Calculated properties

The band of the rock of CH3 bonded to N (mixed with the rock of CH3 bonded to C; the higher in wavenumber of 2 such; 3 modes per cell) at the reacting site after the step O-H* + Hf(NEtMe)4 → O-Hf(NEtMe)3* + HNEtMe on Si(100)-2×1 saturated with one OH and one H per dimer (OH groups aligned on one side of the row) (1.2 nm² cell) was studied in r2SCAN+rVV10 (remark: the product may have lower forms), where its ν̃_harm of the band's lowest-wavenumber component equals 1226 cm-1, its harmonic vibrational frequency of the band's highest mode equals 1255 cm-1, its harmonic wavenumber for polarization perpendicular to the surface equals 1254 cm-1 and its harmonic vibrational wavenumber for polarisation in the surface plane equals 1244 cm-1.
The band of the Si-H stretch of SiH3 bonded to O (the higher in wavenumber of 2 such; 2 modes per cell) at the reacting site before the step O-SiH3* + H2O → O-SiH2(OH)* + H2 (earlier: SiH3(NiPr2) binds at O-H and loses NiPr2 as HNiPr2) on (101) surface of α-cristobalite SiO2 with 4.9 Q³ silanols/nm² (1.6 nm² cell) was studied in r2SCAN+rVV10 (remark: such values missed their lab check in r2SCAN+rVV10), where its ν̃_harm of the band's lowest-wavenumber component equals 2234 cm-1, its harmonic vibrational frequency of the band's highest mode equals 2248 cm-1, its harmonic wavenumber for polarization perpendicular to the surface equals 2235 cm-1 and its harmonic vibrational wavenumber for polarisation in the surface plane equals 2244 cm-1.